Computed values

Compound, Case, Functional, Remark, Result
polar tetragonal (P4mm) BaTiO₃(001) slab between the (001) faces of two short-circuited gold electrodes, "17 cation planes thick, ending in BaO, fcc Au strained to fit the film, abrupt single-domain model, planes counted from the interface that the polarization points away from", r2SCAN+rVV10, not checked against measurements, density of states at the Fermi level in cation plane 13 1.9e-06 per eV per cation; density of states at the Fermi level in cation plane 14 0.00024 per eV per cation; density of states at the Fermi level in cation plane 15 0.00012 per eV per cation; density of states at the Fermi level in cation plane 16 0.0028 per eV per cation; density of states at the Fermi level in cation plane 17 0.016 per eV per cation
a shorted capacitor of tetragonal (P4mm) BaTiO3 (001) between Rh-ended RhAl(001) electrodes, "16 cation planes thick, ending in TiO2 below and BaO above, CsCl-type RhAl strained to fit the film, abrupt single-domain model, polarized toward the top interface, reached by spontaneous reversal from the opposite polarity, planes counted from the interface that the polarization points away from", r2SCAN+rVV10, not checked against measurements; the electrode is strained by up to 5.7%, density of states at the Fermi level in cation plane 13 0.00098 per eV per cation; density of states at the Fermi level in cation plane 14 0.00048 per eV per cation; density of states at the Fermi level in cation plane 15 0.016 per eV per cation; density of states at the Fermi level in cation plane 16 0.054 per eV per cation
a shorted capacitor of tetragonal (P4mm) BaTiO3 (001) between Pt(001) electrodes, "21 cation planes thick, ending in TiO2, fcc Pt strained to fit the film, abrupt single-domain model, planes counted from the interface that the polarization points away from", r2SCAN+rVV10, not checked against measurements, density of states at the Fermi level in cation plane 13 0.016 per eV per cation; density of states at the Fermi level in cation plane 14 0.00044 per eV per cation; density of states at the Fermi level in cation plane 15 0.053 per eV per cation; density of states at the Fermi level in cation plane 16 0.0013 per eV per cation; density of states at the Fermi level in cation plane 17 0.15 per eV per cation; density of states at the Fermi level in cation plane 18 0.0027 per eV per cation
polar tetragonal (P4mm) BaTiO₃(001) slab between the (001) faces of two short-circuited rhodium electrodes, "16 cation planes thick, ending in TiO2 below and BaO above, fcc Rh strained to fit the film, abrupt single-domain model, polarized toward the top interface, planes counted from the interface that the polarization points away from", r2SCAN+rVV10, not checked against measurements, density of states at the Fermi level in cation plane 13 0.00058 per eV per cation; density of states at the Fermi level in cation plane 14 0.00013 per eV per cation; density of states at the Fermi level in cation plane 15 0.011 per eV per cation; density of states at the Fermi level in cation plane 16 0.017 per eV per cation